Simulation summary

According to PBEsol, interstitial F at the coincidence interface of Si-terminated CoSi2(111) with N-terminated wurtzite AlN(000-1) (one solute atom per 1.10 nm², matched at 9:13 surface cells, rotated by 13.9°, AlN strained by 0.7% and 0.7%) (remark: the same calculation in r2SCAN missed its lab check; an idealized interface, with no sites tried inside the AlN; a lower, rearranged form isn't counted; a lower, rearranged form on a fracture surface isn't counted; the conductor would break within itself first) has a ΔW$_{sep}$ per solute atom (Rice-Wang), solute on the CoSi$_2$ fracture surface, negative for embrittlement of -1.58 eV. According to r2SCAN, C at the coincidence interface of Ru(0001) with β-Si3N4(0001) (one solute atom per 1.58 nm², matched at 25:3 surface cells, rotated by 30°, Si3N4 strained by 2.6% and 2.6%) (remark: this method missed its lab check; an idealized interface, with no sites tried inside the Si3N4) has a Rice-Wang embrittlement energy per solute atom, signed negative for embrittlers and positive for cohesion enhancers, solute ending up on the Ru fracture surface of -0.54 eV and a change in the Griffith work of interfacial separation due to the solute (solute on the Ru fracture surface) of -0.05 J/m2. At the PBEsol level, F interstitial solute at the Sigma 3 (111) symmetric tilt grain boundary with [1$\bar{1}$0] tilt axis in CsCl-type NiAl (one solute atom per 0.57 nm²) (remark: not checked against measurements) shows a Rice-Wang change in work of separation per solute atom, solute at its most stable site on either fracture surface (negative if embrittling) of -3.06 eV. At the RPBE level, F at the coincidence interface of Rh(111) with TiN(001) (one solute atom per 1.00 nm², matched at 16:11 surface cells, rotated by 4.3°, TiN strained by 2.4% and -0.8%) (remark: the same calculation in r2SCAN missed its lab check; an idealized interface, with no sites tried inside the TiN) shows a ΔW$_{sep}$ per solute atom (Rice-Wang), solute on the TiN fracture surface, negative for embrittlement of -2.92 eV. At the RPBE level, silver solute at the Σ5 (310)[001] coincidence-site-lattice symmetric tilt boundary in bcc molybdenum (one solute atom per 0.78 nm²) (remark: only its sign in r2SCAN was checked against measurements) shows a Rice-Wang change in work of separation per solute atom, solute at its most stable site on either fracture surface (negative if embrittling) of -1.86 eV. At the RPBE level, W impurity at the Σ5 (310)[001] symmetric tilt grain boundary in face-centered cubic Cu (one solute atom per 0.81 nm²) (remark: only its sign in r2SCAN was checked against measurements) shows a Rice-Wang change in work of separation per solute atom, solute at its most stable site on either fracture surface (negative if embrittling) of 0.08 eV. At the RPBE level, Si-site C at the commensurate tetragonal WSi$_2$(110)/TiN(111) heterointerface, Ti-terminated on the TiN side (one solute atom per 0.71 nm², matched at 4:9 surface cells, rotated by 0.2°, TiN strained by 1.2% and 0.4%) (remark: the same calculation in r2SCAN missed its lab check; an idealized interface, with no sites tried inside the TiN; the conductor would break within itself first) shows a ΔW$_{sep}$ per solute atom (Rice-Wang), solute on the WSi$_2$ fracture surface, negative for embrittlement of 0.07 eV. According to PBEsol, tungsten impurity at the (11$\bar{2}$2)[1$\bar{1}$00] symmetric tilt boundary in hexagonal close-packed ruthenium (one solute atom per 0.95 nm²) (remark: only its sign in r2SCAN was checked against measurements) has a solute-induced change in the work of separation per solute atom in the Rice-Wang model, solute staying where cleavage leaves it (negative = embrittling) of 0.45 eV.